| formula | system | theory | remark | ¹¹⁵In NMR quadrupolar coupling parameter C_Q [MHz] |
|---|---|---|---|---|
| non-crystalline InGaZnO4 formed by cooling at 270 kelvin per picosecond | In atom (bonded to 5 O; 3.70 Å from the defect) at an O vacancy holding two H (charge 0; as two H on metals; the missing O was bonded to 3 Zn; nearest metals Zn at 1.6 Å, Zn at 2.1 Å, Zn at 2.3 Å, Zn at 3.1 Å and In at 3.7 Å) | HSE06 on r2SCAN geometries | such values missed their lab check, which had only other elements; a learned potential made the glass | -162 |